## CrTiC2 (R3m, rhombohedral)
PBEsol results
frequency of the lowest Γ-point optical mode (negative values denote imaginary frequencies): 275.0 cm⁻¹

## WC-type RuB
PET-OMAD-S (machine-learned potential) results
frequency of the lowest Γ-point optical mode (negative values denote imaginary frequencies): 567.5 cm⁻¹

## ZrSe3 (P2_1/m, monoclinic), ε_biax = +3% in the (001) plane
GFN1-xTB (tight binding) results
frequency of the lowest Γ-point optical mode (negative values denote imaginary frequencies): 51.41 cm⁻¹

## In3GaSe2S2 (R3m), +2% biaxial strain in the (0001) plane
rVV10 results
frequency of the lowest Γ-point optical mode (negative values denote imaginary frequencies): 21.60 cm⁻¹

## Cs2FrI2Br (Cm, monoclinic)
PBEsol results
frequency of the lowest Γ-point optical mode (negative values denote imaginary frequencies): 21.82 cm⁻¹
mean clamped-ion dielectric constant: 2.851
direction-averaged n(0): 1.688

## AlGa3PAs3 (Amm2, orthorhombic), ε_biax = -0.75% in the (001) plane
PBEsol+D3(BJ) results
frequency of the lowest Γ-point optical mode (negative values denote imaginary frequencies): 53.55 cm⁻¹

## Sn2ZrS3Se3 (P3m1, trigonal), using the ZrPt2S3Se3 cell parameters
r2SCAN+D3(BJ) results
frequency of the lowest Γ-point optical mode (negative values denote imaginary frequencies): 40.55 cm⁻¹

## MoVNb (P3m1, trigonal)
SevenNet-l3i5 (machine-learned potential) results
frequency of the lowest Γ-point optical mode (negative values denote imaginary frequencies): 124.8 cm⁻¹

## CaNiSe2 (Cmcm)
r²SCAN results
frequency of the lowest Γ-point optical mode (negative values denote imaginary frequencies): -76.98 cm⁻¹

## beta-cristobalite SiO2 (I-42d, tetragonal), +3% shear deformation between [110] and [001]
HSE06 results
frequency of the lowest Γ-point optical mode (negative values denote imaginary frequencies): 110.9 cm⁻¹

## Ba2FeAuN (P4/mmm)
PBEsol results
frequency of the lowest Γ-point optical mode (negative values denote imaginary frequencies): 32.65 cm⁻¹

## Ga2GeSe (I-42d), at 6 GPa
r²SCAN results
frequency of the lowest Γ-point optical mode (negative values denote imaginary frequencies): 60.78 cm⁻¹

## BeInAlTeSe3 (P1), at 3 GPa
PBEsol results
frequency of the lowest Γ-point optical mode (negative values denote imaginary frequencies): 65.08 cm⁻¹
mean clamped-ion dielectric constant: 8.038
direction-averaged n(0): 2.835

## ordered In0.75Ga0.25Sb (I-42m, tetragonal)
PET-OMat-S (machine-learned potential) results
frequency of the lowest Γ-point optical mode (negative values denote imaginary frequencies): 36.76 cm⁻¹
average κL at 300 K: 8.279 W/(m K)
lattice contribution to the thermal conductivity normal to the c axis at 300 K: 8.486 W/(m K)
phonon thermal conductivity along the c-axis at 300 K: 7.864 W/(m K)
κl,avg (300 K, no isotope scattering): 8.314 W/(m K)

## Sc2B (P-3m1)
rVV10 results
frequency of the lowest Γ-point optical mode (negative values denote imaginary frequencies): 159.3 cm⁻¹

## Mg2SiO4 (Cmc2_1, orthorhombic), ε_biax = +2.4% in the (001) plane
r²SCAN results
frequency of the lowest Γ-point optical mode (negative values denote imaginary frequencies): 88.07 cm⁻¹
mean clamped-ion dielectric constant: 3.115
direction-averaged n(0): 1.765
measured: unstrained Mg2SiO4 (forsterite): refractive index 1.67 (at 589 nm, single value for birefringent crystal)